{"compound": "the reaction Al(CH3)2* + RuCl4* → Al(CH3)2Cl* + RuCl3* on Ru(0001)", "method": "harmonic transition-state theory on RPBE//rev-vdW-DF2", "remark": "only an estimate, as no saddle converged", "log10 of the forward rate constant in s⁻¹ (200 °C, per site at unit coverages)": 5.6, "log10 of the forward rate constant in s⁻¹ (300 °C, per site at unit coverages)": 6.8, "log10 of the forward rate constant in s⁻¹ (400 °C, per site at unit coverages)": 7.7, "log10 of the backward rate constant in s⁻¹ (300 °C, per site at unit coverages)": 10.4}
{"compound": "the reaction MoF4* → MoF3* + F* on Mo(321)", "method": "harmonic transition-state theory on optB88-vdW//rev-vdW-DF2", "remark": "the same calculation in rev-vdW-DF2 missed its lab check on barriers", "log10 of the forward rate constant in s⁻¹ (200 °C)": 11.6, "log10 of the forward rate constant in s⁻¹ (300 °C)": 11.9, "log10 of the forward rate constant in s⁻¹ (400 °C)": 12.0, "log10 of the backward rate constant in s⁻¹ (300 °C, per site at unit coverages)": 5.6}